Q: What does HSE06 hybrid DFT give for P on Si's site next to a vacancy of N in β-Si3N4 in P63/m (charge +1, spin 1/2, on the N site with 3 Si at a mean 1.74 Å, about C1 symmetry, nucleus: P with 3 N at 1.68 Å, part of the defect and with the most spin) (remark: this charge is never the stable one; the isotropic part lacks core polarization)?
A: The ³¹P principal hyperfine coupling constant (smallest in magnitude) is 1556 MHz, the ³¹P principal hyperfine coupling constant (intermediate in magnitude) is 1560 MHz and the largest-magnitude eigenvalue of A(³¹P) is 1896 MHz.

Q: What does HSE06 hybrid DFT give for the (v(C)–P(Si)) defect complex in 4H-CSi (4H polytype, charge 0, spin 1/2, on the quasi-cubic site of C and the quasi-cubic site of Si, about Cs symmetry, nucleus: P with 3 C at 1.85 to 1.86 Å, part of the defect, 3.13 Å from the atom with the most spin) (remark: the isotropic part lacks core polarization)?
A: The ³¹P principal hyperfine coupling constant (smallest in magnitude) is -13.3 MHz, the ³¹P principal hyperfine coupling constant (intermediate in magnitude) is -20.9 MHz and the largest-magnitude eigenvalue of A(³¹P) is -31.3 MHz.

Task: estimate the HSE06 hybrid DFT result for a vacancy of In next to a vacancy of P in zinc-blende InP in F-43m (charge +1, spin 1/2, about Cs symmetry, nucleus: P with 3 In at 2.55 to 2.56 Å, with the most spin) (remark: the isotropic part lacks core polarization).
Answer: ³¹P principal hyperfine coupling constant (smallest in magnitude) 53.3 MHz, ³¹P principal hyperfine coupling constant (intermediate in magnitude) 54.9 MHz and largest-magnitude eigenvalue of A(³¹P) 756 MHz

Q: What does HSE06 hybrid DFT give for the (P(Si)–Ga(Si)) defect complex in quartz (O2Si) in P3_221, no. 154 (charge -1, spin 1/2, about C1 symmetry, nucleus: P with 4 O at 1.54 to 1.70 Å, part of the defect and with the most spin) (remark: this charge is never the stable one; the isotropic part lacks core polarization)?
A: The ³¹P principal hyperfine coupling constant (smallest in magnitude) is 2989 MHz, the ³¹P principal hyperfine coupling constant (intermediate in magnitude) is 3026 MHz and the largest-magnitude eigenvalue of A(³¹P) is 3428 MHz.

Task: estimate the HSE06 hybrid DFT result for P on Ge's site next to a vacancy of Si in zinc-blende SiGe in F-43m (an ordered alloy, charge 0, spin 1/2, about Cs symmetry, nucleus: P with 3 Si at 2.30 Å, part of the defect, 3.86 Å from the atom with the most spin) (remark: the isotropic part lacks core polarization).
Answer: ³¹P principal hyperfine coupling constant (smallest in magnitude) 13.5 MHz, ³¹P principal hyperfine coupling constant (intermediate in magnitude) 13.7 MHz and largest-magnitude eigenvalue of A(³¹P) 18.9 MHz

Q: What does HSE06 hybrid DFT give for the P(i) defect in GaP (charge 0, spin 1/2, about Cs symmetry, nucleus: P with 4 Ga at 2.33 to 2.37 Å, 4.66 Å from the atom with the most spin, mean of 2 alike) (remark: the isotropic part lacks core polarization)?
A: The ³¹P principal hyperfine coupling constant (smallest in magnitude) is 65.3 MHz, the ³¹P principal hyperfine coupling constant (intermediate in magnitude) is 65.9 MHz and the largest-magnitude eigenvalue of A(³¹P) is 96.2 MHz.

Q: What does HSE06 hybrid DFT give for the P(O) defect in β-Ga2O3 in C2/m, no. 12 (charge +2, spin 1/2, on the O site with 3 Ga at a mean 1.91 Å, about C1 symmetry, nucleus: P with 1 O at 1.64 Å and 2 Ga at 2.24 to 2.38 Å, part of the defect and with the most spin) (remark: this charge is never the stable one; the isotropic part lacks core polarization)?
A: The ³¹P principal hyperfine coupling constant (smallest in magnitude) is -61.2 MHz, the ³¹P principal hyperfine coupling constant (intermediate in magnitude) is -74.9 MHz and the largest-magnitude eigenvalue of A(³¹P) is 666 MHz.

Task: estimate the HSE06 hybrid DFT result for P on O's site in monoclinic HfO2 in P21/c (charge +2, spin 1/2, on the O site with 3 Hf at a mean 2.08 Å, about C1 symmetry, nucleus: P with 1 O at 1.69 Å and 3 Hf at 2.50 to 2.82 Å, part of the defect and with the most spin) (remark: this charge is never the stable one; the isotropic part lacks core polarization).
Answer: ³¹P principal hyperfine coupling constant (smallest in magnitude) -7.26 MHz, ³¹P principal hyperfine coupling constant (intermediate in magnitude) 10.3 MHz and largest-magnitude eigenvalue of A(³¹P) 689 MHz